First-principles data

H2O adsorbed on the (010) surface of NiSi with mixed Ni/Si termination (lattice parameters b < a < c) was studied in optB88-vdW//rev-vdW-DF2 (remark: the same calculation in rev-vdW-DF2 missed its lab check), where its chemisorption or physisorption energy (negative if bound) equals -0.57 eV.
Sr-deficient perovskite SrTiO3 with 1 Sr-site vacancy and 1 Sr-site Ti per 4 f.u. (zero-stress geometry in P1, lowest-energy atomic arrangement found, axes chosen so that apc ≤ bpc ≤ cpc) was studied in GGA-PBEsol (remark: not checked against measurements; omits the quantum motion that keeps real SrTiO3 non-polar; includes local shifts around the defects), where its polar displacement parallel to a averaged over titanium sites equals 0.121 Å, its average polar displacement of Ti along b equals 0.089 Å, its mean polar off-centring of titanium along the c axis equals 0.503 Å and its ionic polarization P_ion (nominal charges) equals 76.9 μC cm⁻².
Within r²SCAN, an O atom (bonded to 2 Ga and 1 Zn; to 1 In, 2 Ga and 1 Zn without the defect; 2.57 Å from the defect) at interstitial H (charge +1; as a hydroxyl; nearest metals Zn at 2.3 Å, Zn at 2.6 Å, Zn at 2.6 Å, In at 2.7 Å and In at 2.8 Å) in amorphous multicomponent oxide with In, Ga and Zn cations in a mole ratio of 1:1:2 (remark: not checked against measurements; a learned potential made the glass; without the cell's charged background, about 0.2 eV higher per unit of positive charge; with the core hole its sign may differ) is found to have an O 1s binding energy shift without final-state effects, relative to the O average in the defect-free film of -0.15 eV and an O 1s binding energy shift in the initial-state approximation, relative to the same atom without the defect of -0.49 eV.
wurtzite GaN (stress-free, uniform polarization reversal through the layered hexagonal structure) was studied in r²SCAN (remark: the same calculation in r2SCAN+rVV10 missed its lab check; real films switch at far lower fields), where its forward intrinsic coercive field (maximum-slope estimate from the switching path) equals 38.7 MV/cm and its intrinsic coercive field for backward switching, from the steepest slope of the energy path equals 38.7 MV/cm.
the elementary step IrO(acac)* → O* + Ir(acac)* over Ir(211) (acac: acetylacetonate) was studied in r2SCAN+rVV10//rev-vdW-DF2 (remark: the same calculation in rev-vdW-DF2 missed its lab check; the barrier may be too low, as DFT didn't follow the whole path), where its intrinsic activation energy of the surface step, from the adsorbed reactant equals 0.64 eV.
An In atom (bonded to 7 O; to 6 O without the defect; 3.98 Å from the defect) at an O vacancy (charge 0; the missing O was bonded to 2 In and 1 Ga; nearest metals In at 1.5 Å, In at 1.8 Å, Ga at 1.9 Å, Ga at 3.5 Å and In at 3.6 Å) in amorphous ternary oxide containing indium and gallium in a mole ratio of 2 to 1 was studied in r²SCAN (remark: not checked against measurements; a learned potential made the glass; with the core hole its sign may differ), where its In 1s binding energy shift without final-state effects, relative to the In average in the defect-free film equals 0.10 eV and its In 1s binding energy shift in the initial-state approximation, relative to the same atom without the defect equals 0.08 eV.
Within PBE0-D3(BJ)//ωB97X-D3(BJ), the gas-phase dissociative ionization e⁻ + Si(OH)(OEt)2 → Si(OEt)2 + OH⁺ + 2 e⁻ (remark: not checked against measurements) is found to have a thermochemical onset at 0 K of 16.35 eV.
the gas-phase dissociative electron attachment e⁻ + Nb(NtBu)(NEt2)3 → Nb(NEt2)3⁻ + NtBu was studied in r2SCAN-D4//ωB97X-D3(BJ) (remark: not checked against measurements; the double hybrid and the other functionals disagree), where its thermochemical onset at 0 K equals 5.23 eV.
The reaction Si-N + H2 → Si-H + H-N of one molecule with one Si-N bond in amorphous SiBCN with 8% H (modelled as Si28B24N54C8H10) (at one 1.74 Å bond picked as typical, with the attacked Si bonded to 4 N, and the leaving N to 1 B and 2 Si at angles of 116° and 121° to the bond) was studied in transition-state theory on r2SCAN+rVV10 (remark: not checked against measurements; the glass is a bond-switching model; other bonds change too; the attacked bond doesn't fully break; no tunnelling or back reaction), where its base-10 logarithm of the ZPE-inclusive rate prefactor in s⁻¹ at 25 °C equals 12.3, its base-10 logarithm of the ZPE-inclusive rate prefactor in s⁻¹ at 400 °C equals 12.1 and its base-10 logarithm of the ZPE-inclusive rate prefactor in s⁻¹ at 900 °C equals 11.9.
The reaction O-[C3H9Si]* + MoO2Cl2 → O-MoOCl2(O[C3H9Si])* at a full inhibitor layer of (dimethylamino)trimethylsilane (bound by SiMe3(NMe2) + H* → SiC3H9* + C2H7N; 2.7 per nm²) on a-MoO3 surface (4.1 OH nm⁻²) representing the native oxide of molybdenum (supercell area of 1.46 nm²) was studied in HSE06-D3(BJ)//r2SCAN+rVV10 (remark: not checked against measurements; from a constrained structure, not a true saddle; one patch of a glass that a learned potential made), where its transition-state level, with the zero of energy at the separated reactants equals 0.46 eV and its Ea from the adsorbed state equals 0.91 eV.
the gas-phase electron-impact dissociative ionization MoO2S + e⁻ → S⁺ + MoO2 + 2e⁻ was studied in CCSD(T)//ωB97X-D3(BJ) (remark: not checked against measurements; some of this molecule's thresholds have a large triples correction), where its thermochemical onset at 0 K equals 14.52 eV.
the reaction of the SiO2 model cluster SiF3-OSiH3 with two molecules of HF in water that breaks the Si–O bond (associative mechanism, 3 additional explicit waters, preformed etchant complex at 1 mol/L) was studied in ωB97M-V/SMD//B3LYP-D4 (remark: this method missed its lab check), where its relative electronic energy of the product complex (separated reactants set to zero) equals -72.0 kJ/mol.
the aqueous cleavage of the Si-N bond of Si(NHSiH3)2(OH)-NHSiH3 (a cluster model of silicon nitride) by NH2OH (by its O) (3 additional explicit water molecules, 1 M etchant, associative mechanism) was studied in ωB97M-V/SMD//B3LYP-D4 (remark: this method missed its lab check; ωB97M-V's Si-N barriers are far below those from measured etch rates), where its Gibbs energy of activation at 25 °C taken as the largest increase from the reactants or any preceding minimum equals 65.5 kJ/mol, its per-bond log10 TST rate (rate in s⁻¹) for 1 M etchant at T = 25 °C equals 1.3 and its log10 of the bimolecular Eyring rate constant per bond (L mol⁻¹ s⁻¹, 25 °C, dilute limit) equals 1.3.
one Sn atom dissolved in the fluorosilicate dielectric (SiOF) with 7% F (q = +1, mean over supercells) was studied in r²SCAN (remark: the glass is a bond-switching model), where its Bader charge of Sn at the migration saddle point equals 0.90 e, its total magnetic moment at the transition state of migration equals 1 Bohr magnetons, its nearest-neighbor distance of Sn at the transition state of migration equals 2.42 Å and its deformation energy of the glass at the diffusion transition state equals 0.84 eV.
the acid ionization C2H8NO⁺(aq) ⇌ H⁺(aq) + C2H7NO(aq) (ligand, in any protonation state: ethanolamine) was studied in PBE0-D3(BJ)/SMD//B3LYP-D4 with no outer waters and a literature proton hydration energy (remark: the same calculation in ωB97M-V/SMD missed its lab check; the method's mean absolute error on like measurements is 3.8 log units), where its acid dissociation exponent at 25 °C equals 10.0.
Within LAK on r2SCAN geometries, a Zn atom (neighbours O at 1.96, 1.96, 2.00 and 2.00 Å; H at 1.69 Å; nearest metal Zn at 2.96 Å; 1.69 Å from the defect) at interstitial H (charge 0; as H on metal; nearest metals Zn at 1.7 Å, In at 2.1 Å, In at 2.5 Å, Zn at 2.9 Å and Zn at 3.0 Å) in amorphous ternary oxide containing indium and zinc in a mole ratio of 1 to 2 (remark: a learned potential made the glass; the structure isn't a minimum in HSE06; the isotropic part lacks core polarization; this form is never the stable one in HSE06) is found to have a ⁶⁷Zn isotropic hf coupling of -56.7 MHz, a smallest-magnitude principal component of the zinc-67 hyperfine interaction of -39.4 MHz, a ⁶⁷Zn hyperfine coupling Ayy (intermediate-magnitude principal value) of -53.3 MHz and a ⁶⁷Zn hyperfine coupling Azz (largest-magnitude principal value) of -77.4 MHz.